AlMe2Cl adsorbed on bare α-MoO3(010), coverage 0.77 per nm², intact by HSE06-D3//r²SCAN+rVV10 (remark: not checked against measurements; the gap nearly closes, so it's sensitive to the cell and method; counts from the monomer, though the vapour can be largely dimers; at best metastable, as a reacted form is lower in r2SCAN+rVV10) -> adsorption energy (negative if bound) -0.82 eV
Mo(110), with half a layer of O in threefold hollows (2×1), W atom (in F5W; bonded to 5 F, and to 2 O of the surface) of the adsorbed product of the step WF6 → WF5* + F*, coverage 0.89 per nm² by RPBE ΔSCF on r²SCAN+rVV10 geometries (remark: its lab check passed, but had no case like this; its calibration, in a metal, may not carry over; the product may have lower forms; less sure for a transition metal in a compound) -> core-level W 4f7/2 binding energy (from the Fermi level, calibrated to one measured line) 34.15 eV